DFT results

When a pair made of Sn incorporated on the Ga sublattice and a missing O atom (Sn_{Ga}–V_{O}) in InGaZnO4 (P2/m, no. 10) (cation-ordered structure, O site coordinated by 2 Ga + 2 Zn, average distance 1.99 Å, total magnetic moment 0 μB for q = +3 and 1 μB for q = +2, metastable configuration for q = +3) is calculated with HISS (remark: one charge is never the lowest (negative U); the pair isn't bound at some charges; from an extrapolated curve; such barriers missed their lab check, and real ones can be far lower), the classical thermal barrier for electron capture from the 1D configuration-coordinate model, starting charge state +3 is 0.12 eV.
We ran rev-vdW-DF2 on an ordered monolayer of the silanetriol C11H27NO3Si (O-H* + R-Si(OH)3 → O-Si(OH)2R* + H2O, R = 11-aminoundecyl) on α-cristobalite SiO2(101) with 4.9 single silanols per nm² (2.45 molecules per nm², 1 per cell) (remark: this kind of calculation missed its lab check; the silanes aren't cross-linked) and found that its film thickness from the topmost atom of the uncoated substrate to the topmost atom of the monolayer, ignoring hydrogen is 8.4 Å.
We ran r2SCAN+rVV10 on the reaction O-Hf(NMe2)3* + O3 → O-Hf(NMe2)2(NMeCH2-OOOH)* (oxidant's insertion; following O-H* + Hf(NMe2)4 → O-Hf(NMe2)3* + HNMe2; the grafted Hf is bonded to two O of the surface) on hydroxylated m-HfO2(-111) with 2.3 terminal and 2.3 bridging OH groups per nm² (surface supercell of 1.31 nm²) (remark: an electron probably moves on adsorption; its electronic state is in doubt; the surface has already gained unpaired spins) and found that its zero-point energy correction to the adsorption energy before reaction is 0.04 eV.
We ran rev-vdW-DF2 on CH2C(C)CH adsorbed on O-precovered Ru(0001) with 3.9 O atoms per nm² (A = 1.02 nm²) (remark: this method missed its lab check on clean surfaces) and found that its formation energy referenced to gas-phase CH4 and H2 is 4.65 eV and its ΔE_ads relative to the clean surface (positive = weaker adsorption) is 0.74 eV.